rev-vdW-DF2 predicts that adsorbed cyclo-CH(O)CH₂CH₂CHCHCH₂CH₂CH on the (111) surface of iridium (remark: some starts fell apart, so it may be short-lived) has a shortest bond from adsorbate O to surface Ir of 2.00 Å, a shortest bond from adsorbate C to surface Ir of 2.10 Å, a O-C bond length within the adsorbate of 1.42 Å, a longest C-C bond length within the adsorbate of 1.54 Å and a C-H bond length within the adsorbate of 1.17 Å.